Computed values

## C15H15N5O2 in P-1
r2SCAN+rVV10 results
theoretical E_g^dir: 1.68 eV

## C6HCl4NO2 in P-1
r2SCAN+rVV10 results
C–H nearest-neighbor distance: 1.08 Å
O–N nearest-neighbor distance: 1.22 Å
minimum C–C interatomic distance: 1.39 Å
C–Cl nearest-neighbor distance: 1.71 Å

## MgZn2-type ScTc2
DFT (r2SCAN) results
average volume per atom: 17 Å³/atom

## BaNa2O14Si4Ti2 in Ima2
DFT (r2SCAN) results
average Bader volume of Na: 8.9 Å3
average Bader volume of Ba: 23.4 Å3
average Bader volume of Ti: 7.2 Å3
average Bader volume of Si: 2.7 Å3
average Bader volume of O: 16.1 Å3

## O8Se2SrTl2 in R-3m
DFT (r2SCAN) results
K/G: 4.14
longitudinal wave velocity: 2.83 km/s
shear wave velocity: 1.21 km/s
v_m: 1.36 km/s
Debye temperature (Θ_D): 160 K
κ_L,min: 0.45 W m-1 K-1

## intermetallic Zr3Ir2Zn in Pmma
DFT (r2SCAN) results
worst-axis ρ_0λ: 33.6 ×10⁻¹⁶ Ω m²

## C5H5Cl2CuNO in P2_1/c
r2SCAN+rVV10 results
band gap pressure coefficient: -96.0 meV/GPa
theoretical bandgap volume deformation potential α_V: 1.21 eV
theoretical direct-gap volume deformation potential a_V: 1.22 eV
d(log moment)/d(log volume): -0.35
bulk modulus −V(∂P/∂V): 12.6 GPa

## HgSn3SbP in P21/m
r2SCAN+rVV10 results
incompressibility: 38 GPa